Within HSE06, tetragonal VNi$_2$Si$_2$ (I4/mmm, tetragonal) (lattice fixed to that of TaNi$_2$Si$_2$) is found to have a net moment of 0.2 μB/atom.
Within r2SCAN, orthorhombic K$_2$V$_2$Br$_5$Cl (Amm2, orthorhombic) (remark: not the ground state) is found to have a net moment of 0.6 μB/atom.